Computed values

An ordered monolayer of C6H6O (R-OH → RO* + H*, R = phenyl, H* on a surface anion) on bare α-Al2O3(0001) slab (molecules packed at 2.56 per nm², 1 to a cell) was studied in rev-vdW-DF2, where its avg. no. of bonds to substrate equals 1 per molecule and its O–Al adsorption bond length (O of the molecule, Al of the surface) equals 1.78 Å.
Within harmonic transition-state theory on RPBE//rev-vdW-DF2, the step CH3OH* + F* → CH3O* + HF* on Mo(110) with a preadsorbed F coverage of 10.7 nm⁻² (lateral cell area: 1.12 nm²) (remark: the layer rearranges into a lower form than its reference; the layer rearranges into a higher form than its reference, and a lower one may exist; the layer has a lower arrangement that the search missed) is found to have a log10 of the forward rate constant in site⁻¹ s⁻¹ at 200 °C and unit coverages of 13.0, a log10 of the forward rate constant in site⁻¹ s⁻¹ at 300 °C and unit coverages of 13.1 and a log10 of the forward rate constant in site⁻¹ s⁻¹ at 400 °C and unit coverages of 13.1.
An interstitial Au atom in 4H-silicon carbide (lowest-energy structure taken separately for each charge) was studied in HSE06 (remark: not checked against measurements), where its E(+1/+2) - E_VBM equals 0.55 eV, its pressure coefficient of the (+2/+1) transition level relative to the valence band maximum equals 3 meV/GPa and its pressure coefficient of the energy separation from the (+2/+1) level up to the CBM equals 0 meV/GPa.
Ga on Si's site next to interstitial H in α-quartz SiO2 [P3221] (net spin 1 μB at charge -1 and 0 μB at charge -2, in a metastable form at charge -1) was studied in r2SCAN (remark: one charge is never the lowest (negative U); the pair isn't bound at some charges; one vibration describes it poorly; such barriers missed their lab check, and real ones can be far lower), where its classical electron capture barrier at charge -1 from the configuration coordinate diagram equals 0.12 eV, its electron capture barrier from Marcus theory (initial charge state -1) equals 0.04 eV and its Marcus barrier height for hole trapping at the defect with charge -2 equals 0.65 eV.
the SiBr⁺ + Cl + 2e⁻ channel in electron ionization of gaseous SiClBr was studied in CCSD(T)//ωB97X-D3(BJ) (remark: not checked against measurements), where its thermochemical threshold at 0 K equals 11.61 eV.
gaseous AsH (name: arsenic monohydride) was studied in ωB97M-V without VV10//ωB97X-D3(BJ), where its electric dipole moment equals 0.09 D.
Within HSE06 ΔSCF on r²SCAN+rVV10 geometries, a surface Si atom (bonded to 3 Si, and to Al of the adsorbate; level with the adsorbate-free surface's top heavy atom) beside the adsorbed product of the step Si-H* + AlMe2(OiPr) → Si-AlMe(OiPr)* + CH4 on Si(100)-(2×1):H with H–Si–Si–H dimers (at a coverage of 0.85/nm²) (remark: its lab check passed, but had no case like this; the product may have lower forms) is found to have a Si 2p3/2 binding energy (referenced to the vacuum level of the adsorbate-free surface, calibrated to one measured line) of 103.77 eV and a binding energy offset of the silicon 2p3/2 photoemission peak from the substrate's own peak of -0.14 eV.
phosphorus incorporated at one Al lattice site 1.1 Å beneath the Al3Ta(110) surface (Al-terminated) was studied in RPBE on rescaled rev-vdW-DF2 geometries (remark: the same calculation in rev-vdW-DF2 missed its lab check on pure metals), where its ΔE_sub (P from PH3(g) − 3/2 H2(g), Al to Al(s)) equals 0.59 eV and its energy of the impurity at this site relative to the same kind of site 4.0 Å deep (negative means more stable here) equals -0.08 eV.
cyclo[CH2CH2CH2CH2CH2CH2] adsorbed on Ru(0001) was studied in detailed balance with unit sticking on optB88-vdW//rev-vdW-DF2 (remark: the same calculation in rev-vdW-DF2 missed its lab check on binding energies), where its log10 of the thermal desorption rate constant k_des in s⁻¹ at 200 °C equals 6.8, its log10 of the thermal desorption rate constant k_des in s⁻¹ at 300 °C equals 8.3 and its log10 of the thermal desorption rate constant k_des in s⁻¹ at 400 °C equals 9.3.
Within LAK, L11 PtCu [R-3m, No. 166] (remark: not checked against measurements) is found to have a spin-summed Fermi surface area of 36.9 Å⁻², a ⟨vF⟩ of 8.87 ×10⁵ m/s and a density of states at the Fermi level of 0.362 states/(eV atom).
a free-standing (111) film of 2 cation layers cut from polar orthorhombic (Pca21) Hf0.5Zr0.5O2 (polar axis c, Hf and Zr in alternate planes, with 4 × (O replaced by 2 F) on each face per 45 Å² cell) was studied in HSE06 on r²SCAN+rVV10 geometries (remark: not checked against measurements; includes the effect of the field from its faces' net charge; it may have no barrier to the lower form; only metastable), where its excess energy normalised to surface area, averaged over both sides, taking the crystal and free HF and H2O at 0 K as zero equals -0.680 J/m², its formation energy relative to bulk monoclinic P21/c and gas-phase HF and H2O at 0 K equals -415.0 meV per cation and its formation energy of the F-substituted slab from the clean slab and HF with loss of H2O, per O replaced by 2 F (negative if favourable) equals -1.321 eV.
A Zn atom (bonded to 4 O at 1.94 to 2.06 Å) in non-crystalline In–Ga–Zn oxide with [In]:[Ga]:[Zn] = 1:3:6 (undefected host, quenched structure no. 1) was studied in HSE06 on r²SCAN geometries (remark: such values missed their lab check; a learned potential made the glass), where its ⁶⁷Zn NMR quadrupolar coupling parameter C_Q equals -19.6 MHz.